At the DFT (r2SCAN) level, the (10$\bar{1}$0) surface plane of Bi1 Cr1 Nd3 Tb3 Te1 (P$\bar{6}$) shows a surface energy of 0.81 J m-2.
According to DFT (r2SCAN), the (321) surface plane of SrLa$_{2}$Te$_{4}$ (strontium lanthanum telluride) (I$\bar{4}$2d) has a surface energy of 0.50 J m-2.
At the DFT (r2SCAN) level, the (10$\bar{1}$3) surface plane of Sc$_{3}$PtZn$_{2}$ intermetallic (P$\bar{3}$m1) shows a surface energy of 1.45 J m-2.
According to r2SCAN+rVV10, the (20-1) surface of CoMnO3(OH) (Pm) (remark: may be polar) has a surface energy of 1.59 J m-2.
According to DFT (r2SCAN), the (203) surface plane of Fe$_{2}$Ni intermetallic (Pnma) has a surface energy of 2.46 J m-2.
At the DFT (r2SCAN) level, the (01$\bar{1}$1) surface plane of Br3 C2 I3 Rb8 (R$\bar{3}$m) shows a surface energy of 0.17 J m-2.
At the DFT (r2SCAN) level, the (010) surface plane of Ba1 Hf1 La1 O6 Y1 (P2$_{1}$) shows a surface energy of 1.28 J m-2.
According to DFT (r2SCAN), the (01-15) surface of AgGaS2 (R-3m) (remark: perhaps lowered by a distortion) has a surface energy of 0.26 J m-2.
At the r2SCAN+rVV10 level, the (001) surface plane of Li$_{4}$Pm$_{2}$TlIn intermetallic (P4/mmm) shows a surface energy of 1.04 J m-2.
At the r2SCAN+rVV10 level, the (310) surface plane of NaCdInBi$_{2}$ intermetallic (P2/m) shows a surface energy of 0.42 J m-2.
At the DFT (r2SCAN) level, the (100) surface of PdTiF6 (Fm-3m) shows a surface energy of 0.35 J m-2.
According to DFT (r2SCAN), the (100) surface plane of Ge1 Ra1 Te4 Tl2 (P2$_{1}$/c) has a surface energy of 0.13 J m-2.
At the r2SCAN+rVV10 level, the (01$\bar{1}$5) surface plane of Cu$_{2}$CrV$_{3}$S$_{8}$ (copper chromium vanadium sulfide) (R$\bar{3}$m) shows a surface energy of 0.92 J m-2.
At the r2SCAN+rVV10 level, the (0001) surface plane of Bi2 Po2 Te1 (R$\bar{3}$m) shows a surface energy of 0.19 J m-2.
According to DFT (r2SCAN), the (10$\bar{1}$2) surface plane of LaHg$_{2}$ intermetallic (P6$_{3}$/mmc) has a surface energy of 0.80 J m-2.
According to DFT (r2SCAN), the (110) surface plane of FeSi (iron silicide) (C2/m) has a surface energy of 1.87 J m-2.